{"formula": "Cu2MgSnTe4", "sg": "I-42m, No. 121", "xc": "r2SCAN+rVV10", "density [g/cm³]": 5.49, "energy above competing phases [meV/atom]": 28, "cohesive energy [eV/atom]": 3.30}